r²SCANh predicts that Ag7CuGa7Mg16S32Tl in P-42m, tetragonal has an enthalpy of formation of -1.15 eV atom⁻¹.
DFT-r2SCAN gives monoclinic yttrium oxytungstate an enthalpy of formation of -3.33 eV atom⁻¹. As measured, it has a formation enthalpy of -2929 kJ/mol, or -3.373 eV/atom.
DFT-r2SCAN predicts that GaVO4 in P3121 (remark: with most of the surface rearranged) has an average surface energy γ_avg of the Wulff particle of 0.74 J/m^2, a relative area of the most exposed facet family in the Wulff construction of 68 %, a flatness of the equilibrium crystal shape of 1, a degree of elongation of the equilibrium particle shape of 1.04, a sphericity of the equilibrium crystal shape of 0.90 and a formation energy of a 5 nm nanoparticle of -2.215 eV atom⁻¹.
DFT-r2SCAN gives As4BGa3 in I-42m, tetragonal an ε_elec from r2SCAN of 11.61.
r²SCANh gives ordered Mg0.25Zn0.75Se in P-43m, cubic a magnetic moment per atom of 0.00 μB per atom.
DFT-r2SCAN predicts that Cu2O11Ta4 in C2/c, monoclinic has an enthalpy of formation of -2.60 eV atom⁻¹.
DFT-r2SCAN gives Co2Ni3Te in P63/m, hexagonal a magnetic moment per atom of 0.89 μB per atom.
DFT-r2SCAN gives the (110) surface plane of AlGeZnZr in I-4m2, tetragonal a γ_surf of 1.35 J/m^2.
DFT-r2SCAN predicts that Hf2Li6N6Ti in P-31m, trigonal has a magnetic moment per atom of 0.00 μB per atom.
DFT-r2SCAN predicts that Hf3N4Y in P63/mmc, hexagonal has a computed bandgap of 0.00 eV.
DFT-HSE06 predicts that Ac2CsCuSe3Te in Cmcm, orthorhombic has a computed smallest valence-to-conduction band separation at the same k-point of 2.24 eV and a bandgap calculated with spin–orbit coupling (SOC) of 2.09 eV.
DFT-r2SCAN predicts that TaN (tantalum nitride) in Amm2, orthorhombic has a density ρ of 14.70 g/cm³, a formation energy ΔEcp relative to the most competing phases of 26 meV atom⁻¹, a cohesive energy of the solid of 7.70 eV atom⁻¹ and a DOS at the Fermi level of 0.04 per eV per atom. In experiments on TaN (hexagonal, P-62m), the cohesive energy is 7.8 eV per atom (atomization enthalpy at 298 K, thermochemical cycle). In experiments on TaN (phase not stated), the density is 13.7 g/cm³ (bulk).
r²SCAN+rVV10 gives SrPbSeS in P4/mmm a density ρ of 5.98 g/cm³, a formation energy ΔEcp relative to the most competing phases of 19 meV atom⁻¹ and a cohesive energy of the solid of 4.27 eV atom⁻¹.
DFT-HSE06 predicts that AsGdO3 in Pnma, orthorhombic has a computed bandgap of 3.78 eV.
DFT-r2SCAN gives the (0001) surface plane of C2Ga2Mg2Ti3 in P-3m1, trigonal (slab: large) a r²SCAN ΔE_ads(Cl) of -1.91 eV, a ΔE_ads(OH) at the r²SCAN level of -1.85 eV and an atomic chlorine adsorption energy minus OH adsorption energy from the r²SCAN meta-GGA of -0.05 eV.
DFT-r2SCAN predicts that the (001) surface plane of Ba4CuIr4Mn in P2/m, monoclinic has a γ_surf of 0.23 J/m^2.
DFT-r2SCAN gives the (001) surface plane of Li2NbNi5Sb2 in I4/mmm, tetragonal (no spin) a γ_surf of 0.27 J/m^2.
r²SCAN+U gives Ba2NiO6Pt in Pmn21, orthorhombic an enthalpy of formation of -1.84 eV atom⁻¹.
DFT-r2SCAN predicts that CNV6 in P-1, triclinic has a magnetic moment per atom of 0.00 μB per atom.
DFT-PBEsol predicts that the (103) surface plane of ThCr2Si2-type Co2Si2Sr (no spin) has a γ_surf of 1.43 J/m^2.
r²SCAN+rVV10 gives As2Ca8Ga2Se7 in P-3m1, trigonal a G-modulus of 39 GPa and an elastic modulus (E) of 94 GPa.
DFT-r2SCAN gives the (211) surface of Li6VO5Cl in F-43m a γ_surf of 0.71 J/m^2.
DFT-r2SCAN gives MoN10Ti9 in P4/m, tetragonal a bulk modulus K of 301 GPa.
DFT-HSE06 gives La2O12Te3 in P21/c, monoclinic a computed smallest valence-to-conduction band separation at the same k-point of 3.38 eV and a density ρ of 5.91 g/cm³.
r²SCAN+rVV10 predicts that Cu2NaNi4PtSr4 in P-3m1, trigonal has a G-modulus of 16 GPa and an elastic modulus (E) of 43 GPa.
r²SCAN+U ΔSCF, scaled to measurement predicts that Gd8Lu4Al17Si3O45N3 in P1 has an estimated energy of the first Ce³⁺ 4f–5d absorption band of 2.06 eV.
DFT-r2SCAN gives CoGa2La5 in Pbam, orthorhombic an atomic volume of 28.9 Å³/atom.
learned potential, on a structure that it relaxed and DFT didn't predicts that the (011) surface plane of CoGe4Ni3 in Pm, monoclinic has a MLIP adsorption energy of CO at the MLIP-relaxed geometry, without DFT relaxation of -1.27 eV.
r²SCAN+rVV10 predicts that niobium indium carbide MAX phase has an atomic volume of 15.7 Å³/atom.
DFT-r2SCAN gives As2CsTe2ThY2 in R-3m, rhombohedral a density ρ of 6.17 g/cm³, a cohesive energy of the solid of 4.80 eV atom⁻¹ and a DOS at the Fermi level of 0.222 per eV per atom.
r²SCAN+U gives LiNiVO4 in Pnma an enthalpy of formation of -2.10 eV atom⁻¹.
DFT-r2SCAN gives the (100) surface plane of GeO12Sr4Ti3 in Im-3m, cubic a γ_surf of 1.58 J/m^2.